Computed values

- TaBO4 (space group I41/amd): DD-r2SCANH with spin-orbit coupling DD-r²SCANH E_g(min. direct) − E_g(fundamental) 0.04 eV